When Pt3Ag2CdH2 (P4/mmm) is calculated with DFT-PBEsol, the net moment is 0.00 μB/atom.
We ran DFT-HSE06 on Ba₃Tm₂Lu₂O₉ (R3) (remark: 4f levels left out) and found that its theoretical band gap is 5.08 eV.